{"formula": "amorphous In-Ga-Zn-O (In:Ga:Zn = 5:1:6)", "case": "O atom (bonded to 2 In and 2 Zn; 3.13 Å from the defect) at an O vacancy with one H 2.7 Å away (charge -1; as H on metal; the missing O was bonded to 2 In and 2 Zn; the metals nearest to the vacant site are In at 1.7 Å, Zn at 1.9 Å, In at 2.0 Å, Zn at 2.7 Å and Ga at 3.6 Å)", "xc": "LAK on r2SCAN geometries", "remark": "such values missed their lab check; a learned potential made the glass; it may ionize in a larger cell; metals trap two of the electrons, and in HSE06 such forms are almost never as stable as charge +1", "oxygen-17 quadrupolar coupling C_Q [MHz]": 1.83}
{"formula": "amorphous In-Ga-Zn-O (In:Ga:Zn = 2:3:1)", "case": "O atom (bonded to 2 In and 1 Ga; 1.96 Å from the defect) at interstitial H (charge +1; as a hydroxyl; nearest metals Ga at 2.4 Å, Ga at 2.5 Å, In at 2.7 Å, Ga at 2.9 Å and Ga at 3.0 Å)", "xc": "HSE06 on r2SCAN geometries", "remark": "such values missed their lab check; a learned potential made the glass", "oxygen-17 quadrupolar coupling C_Q [MHz]": 4.65}
{"formula": "a-In-Ga-O (cation ratio In:Ga = 3:1)", "case": "O atom (bonded to 4 In at 2.06 to 2.23 Å), melt-quench model no. 8, without defects", "xc": "HSE06 on r2SCAN geometries", "remark": "such values missed their lab check; a learned potential made the glass", "oxygen-17 quadrupolar coupling C_Q [MHz]": 2.61}
{"formula": "amorphous In-Ga-Zn-O (In:Ga:Zn = 2:1:3)", "case": "O atom (bonded to 1 In, 2 Ga and 1 Zn; 3.53 Å from the defect) at an O vacancy (charge 0; the missing O was bonded to 1 In, 1 Ga and 2 Zn; nearest metals Zn at 1.6 Å, Zn at 1.6 Å, In at 2.0 Å, Ga at 2.3 Å and Zn at 3.3 Å)", "xc": "r²SCAN", "remark": "such values missed their lab check; a learned potential made the glass; the sign means little, as η is near 1", "oxygen-17 quadrupolar coupling C_Q [MHz]": 2.16, "EFG tensor asymmetry": 1}
{"formula": "amorphous In-Ga-Zn-O (In:Ga:Zn = 3:2:1)", "case": "O atom (bonded to 1 In, 1 Ga and 1 Zn; 3.28 Å from the defect) at an O vacancy holding two H (charge +2; as one H on metal and a hydroxyl; the missing O was bonded to 1 In, 1 Ga and 1 Zn; nearest metals Zn at 1.9 Å, Ga at 1.9 Å, In at 2.3 Å, Ga at 3.3 Å and In at 3.7 Å)", "xc": "HSE06 on r2SCAN geometries", "remark": "such values missed their lab check; a learned potential made the glass", "oxygen-17 quadrupolar coupling C_Q [MHz]": -3.70}
{"formula": "a-In-Ga-O (cation ratio In:Ga = 1:5)", "case": "O atom (bonded to 1 In and 2 Ga; to 3 Ga without the defect; 3.51 Å from the defect) at interstitial H (charge -1; as H on metal; nearest metals Ga at 1.5 Å, Ga at 2.7 Å, Ga at 2.9 Å, In at 3.2 Å and Ga at 3.3 Å)", "xc": "HSE06 on r2SCAN geometries", "remark": "such values missed their lab check; a learned potential made the glass; usually not the lowest form at this charge; includes a lasting rearrangement of the glass", "oxygen-17 quadrupolar coupling C_Q [MHz]": 6.37}
{"formula": "a-Ga-Zn-O (cation ratio Ga:Zn = 5:1)", "case": "O atom (bonded to 3 Ga; 2.72 Å from the defect) at an O vacancy holding two H (charge 0; as two H on metals; the missing O was bonded to 3 Ga; nearest metals Ga at 1.9 Å, Ga at 2.1 Å, Ga at 2.6 Å, Ga at 3.0 Å and Ga at 3.4 Å)", "xc": "HSE06 on r2SCAN geometries", "remark": "such values missed their lab check; a learned potential made the glass", "oxygen-17 quadrupolar coupling C_Q [MHz]": 6.62}
{"formula": "a-In-Zn-O (cation ratio In:Zn = 1:3)", "case": "O atom (bonded to 1 In and 2 Zn; to 1 In and 3 Zn without the defect; 3.80 Å from the defect) at interstitial H (charge +1; as a hydroxyl; nearest metals Zn at 2.3 Å, Zn at 2.4 Å, Zn at 2.5 Å, Zn at 2.8 Å and In at 3.3 Å)", "xc": "LAK on r2SCAN geometries", "remark": "such values missed their lab check; a learned potential made the glass; includes a lasting rearrangement of the glass; the sign means little, as η is near 1", "oxygen-17 quadrupolar coupling C_Q [MHz]": -3.38}
{"formula": "amorphous Ga-Zn oxide (Ga:Zn = 1:1)", "case": "O atom (neighbours Ga at 1.90 Å (which has 4 O), Ga at 1.93 Å (3 O), Zn at 2.06 Å (4 O), Zn at 2.20 Å (4 O); 2.77 Å from the defect) at an O vacancy holding one H (charge +1; as H on metal; the missing O was bonded to 2 Ga and 1 Zn; nearest metals Ga at 1.8 Å, Ga at 2.7 Å, Zn at 3.0 Å, Zn at 3.5 Å and Ga at 3.6 Å)", "xc": "HSE06 on r2SCAN geometries", "remark": "such values missed their lab check; a learned potential made the glass; the sign means little, as η is near 1", "oxygen-17 quadrupolar coupling C_Q [MHz]": -1.90, "EFG tensor asymmetry": 0.76}
{"formula": "a-In-Ga-O (cation ratio In:Ga = 1:2)", "case": "O atom (bonded to 1 In and 2 Ga at 1.86 to 2.20 Å), melt-quench model no. 8, without defects", "xc": "r²SCAN", "remark": "such values missed their lab check; a learned potential made the glass", "oxygen-17 quadrupolar coupling C_Q [MHz]": 2.89, "EFG tensor asymmetry": 0.80}
{"formula": "amorphous In-Ga-Zn-O (In:Ga:Zn = 1:4:1)", "case": "O atom (neighbours Ga at 1.85 Å (which has 4 O), Ga at 1.87 Å (4 O), Ga at 1.91 Å (5 O); 2.41 Å from the defect) at an O vacancy (charge +2; the missing O was bonded to 1 In and 3 Ga; nearest metals Ga at 2.1 Å, Ga at 2.2 Å, Ga at 2.3 Å, In at 2.5 Å and Ga at 3.1 Å)", "xc": "LAK on r2SCAN geometries", "remark": "such values missed their lab check; a learned potential made the glass; includes a lasting rearrangement of the glass", "oxygen-17 quadrupolar coupling C_Q [MHz]": 5.28, "EFG tensor asymmetry": 0.20}
{"formula": "a-In-Ga-O (cation ratio In:Ga = 1:1)", "case": "O atom (bonded to 2 In and 2 Ga at 1.86 to 2.44 Å), melt-quench model no. 7, without defects", "xc": "HSE06 on r2SCAN geometries", "remark": "such values missed their lab check; a learned potential made the glass", "oxygen-17 quadrupolar coupling C_Q [MHz]": -2.93}
{"formula": "a-In-Ga-O (cation ratio In:Ga = 2:1)", "case": "O atom (bonded to 3 In; 3.38 Å from the defect) at interstitial H (charge -1; as a hydroxyl; nearest metals In at 2.1 Å, In at 2.4 Å, In at 2.4 Å, In at 2.7 Å and In at 2.8 Å)", "xc": "r²SCAN", "remark": "such values missed their lab check; a learned potential made the glass; the structure isn't a minimum in HSE06; it may ionize in a larger cell; metals trap two of the electrons, and in HSE06 such forms are almost never as stable as charge +1", "oxygen-17 quadrupolar coupling C_Q [MHz]": 4.46, "EFG tensor asymmetry": 0.24}
{"formula": "amorphous In-Ga-Zn-O (In:Ga:Zn = 1:3:2)", "case": "O atom (bonded to 2 Ga and 1 Zn; 2.87 Å from the defect) at an O vacancy holding two H (charge 0; as two H on metals; the missing O was bonded to 2 Ga and 2 Zn; nearest metals Zn at 1.9 Å, Ga at 2.0 Å, Ga at 2.1 Å, Zn at 2.4 Å and Zn at 3.4 Å)", "xc": "HSE06 on r2SCAN geometries", "remark": "such values missed their lab check; a learned potential made the glass", "oxygen-17 quadrupolar coupling C_Q [MHz]": 4.76}
{"formula": "a-In-Zn-O (cation ratio In:Zn = 1:5)", "case": "O atom (bonded to 4 Zn; 3.44 Å from the defect) at interstitial H (charge -1; as a hydroxyl; nearest metals Zn at 2.4 Å, Zn at 2.5 Å, Zn at 2.7 Å, Zn at 2.8 Å and Zn at 2.8 Å)", "xc": "HSE06 on r2SCAN geometries", "remark": "such values missed their lab check; a learned potential made the glass; it may ionize in a larger cell; metals trap two of the electrons, and in HSE06 such forms are almost never as stable as charge +1", "oxygen-17 quadrupolar coupling C_Q [MHz]": -1.41}
{"formula": "amorphous Ga2O3 (a-Ga2O3)", "case": "O atom (bonded to 3 Ga; 2.67 Å from the defect) at an O vacancy holding one H (charge +1; as H on metal; the missing O was bonded to 3 Ga; nearest metals Ga at 1.7 Å, Ga at 2.1 Å, Ga at 2.3 Å, Ga at 3.3 Å and Ga at 3.3 Å)", "xc": "LAK on r2SCAN geometries", "remark": "such values missed their lab check; a learned potential made the glass", "oxygen-17 quadrupolar coupling C_Q [MHz]": 6.21}
{"formula": "a-Ga-Zn-O (cation ratio Ga:Zn = 2:1)", "case": "O atom (bonded to 3 Ga; 2.94 Å from the defect) at an O vacancy with one H 4.1 Å away (charge -1; as H on metal; the missing O was bonded to 2 Ga and 1 Zn; the metals nearest to the vacant site are Zn at 1.3 Å, Ga at 1.4 Å, Ga at 2.5 Å, Ga at 3.3 Å and Ga at 3.7 Å)", "xc": "r²SCAN", "remark": "such values missed their lab check; a learned potential made the glass; metals trap two of the electrons; includes a lasting rearrangement of the glass", "oxygen-17 quadrupolar coupling C_Q [MHz]": 5.43, "EFG tensor asymmetry": 0.44}
{"formula": "amorphous In-Ga-Zn oxide (In:Ga:Zn = 10:1:1)", "case": "O atom (bonded to 2 In, 1 Ga and 1 Zn; 2.92 Å from the defect) at an O vacancy with one H 2.7 Å away (charge -1; as H on metal; the missing O was bonded to 3 In; the metals nearest to the vacant site are Ga at 1.6 Å, In at 2.1 Å, In at 2.1 Å, In at 2.2 Å and In at 3.9 Å)", "xc": "LAK on r2SCAN geometries", "remark": "such values missed their lab check; a learned potential made the glass; it may ionize in a larger cell; metals trap two of the electrons, and in HSE06 such forms are almost never as stable as charge +1", "oxygen-17 quadrupolar coupling C_Q [MHz]": 2.33}
{"formula": "a-In-Zn-O (cation ratio In:Zn = 2:1)", "case": "O atom (bonded to 3 In; 3.64 Å from the defect) at an O vacancy holding one H (charge +1; as H on metal; the missing O was bonded to 3 In; nearest metals In at 2.0 Å, In at 2.3 Å, In at 3.4 Å, In at 3.6 Å and In at 3.8 Å)", "xc": "HSE06 on r2SCAN geometries", "remark": "such values missed their lab check; a learned potential made the glass", "oxygen-17 quadrupolar coupling C_Q [MHz]": 5.35}
{"formula": "amorphous InGaZnO4 quenched at 3 K/ps", "case": "O atom (bonded to 3 In and 1 Ga; 2.72 Å from the defect) at an O vacancy with one H 3.7 Å away (charge -1; as H on metal; the missing O was bonded to 1 In, 1 Ga and 2 Zn; the metals nearest to the vacant site are Ga at 1.2 Å, Ga at 1.7 Å, Ga at 2.8 Å, Zn at 3.0 Å and In at 3.3 Å)", "xc": "r²SCAN", "remark": "such values missed their lab check; a learned potential made the glass; it may ionize in a larger cell; metals trap two of the electrons, and in HSE06 such forms are almost never as stable as charge +1; the sign means little, as η is near 1", "oxygen-17 quadrupolar coupling C_Q [MHz]": 1.90, "EFG tensor asymmetry": 0.98}
{"formula": "amorphous In-Ga-Zn-O (In:Ga:Zn = 1:2:1)", "case": "O atom (bonded to 1 Ga and 3 Zn; 2.82 Å from the defect) at interstitial H (charge +1; as a hydroxyl; nearest metals In at 2.6 Å, Zn at 2.7 Å, In at 2.8 Å, Zn at 2.9 Å and In at 3.0 Å)", "xc": "LAK on r2SCAN geometries", "remark": "such values missed their lab check; a learned potential made the glass", "oxygen-17 quadrupolar coupling C_Q [MHz]": 1.90}
{"formula": "a-Ga-Zn-O (cation ratio Ga:Zn = 1:5)", "case": "O atom (bonded to 3 Ga; 3.03 Å from the defect) at an O vacancy holding one H (charge +1; as H on metal; the missing O was bonded to 1 Ga and 3 Zn; nearest metals Ga at 1.8 Å, Zn at 2.1 Å, Zn at 2.6 Å, Zn at 2.8 Å and Ga at 3.2 Å)", "xc": "HSE06 on r2SCAN geometries", "remark": "such values missed their lab check; a learned potential made the glass", "oxygen-17 quadrupolar coupling C_Q [MHz]": 4.62}
{"formula": "a-In-Zn-O (cation ratio In:Zn = 5:1)", "case": "O atom (bonded to 3 In and 1 Zn; 3.82 Å from the defect) at interstitial H (charge -1; as H on metal; nearest metals In at 1.9 Å, In at 1.9 Å, In at 3.2 Å, In at 3.2 Å and In at 3.5 Å)", "xc": "r²SCAN", "remark": "such values missed their lab check; a learned potential made the glass; usually not the lowest form at this charge; includes a lasting rearrangement of the glass", "oxygen-17 quadrupolar coupling C_Q [MHz]": -2.15, "EFG tensor asymmetry": 0.80}
{"formula": "a-Ga-Zn-O (cation ratio Ga:Zn = 1:2)", "case": "O atom (bonded to 1 Ga and 2 Zn; 3.57 Å from the defect) at interstitial H (charge +1; as a hydroxyl; nearest metals Zn at 2.4 Å, Zn at 2.5 Å, Zn at 2.6 Å, Zn at 3.2 Å and Zn at 3.2 Å)", "xc": "HSE06 on r2SCAN geometries", "remark": "such values missed their lab check; a learned potential made the glass", "oxygen-17 quadrupolar coupling C_Q [MHz]": -3.62}